First-principles data

alpha-quartz O₂Si, Cr_Si / r2SCAN with HSE06 band edges (remark: less sure for a partly filled d or f shell; an unsure finite-size correction; the carriers may be the host's own; a charge may not be stable; the host's gap may be too narrow; this method missed its lab check) / (2+/1+) defect level above the top of the valence band: 0.61 eV / (2+/1+) defect level below the bottom of the conduction band: 7.18 eV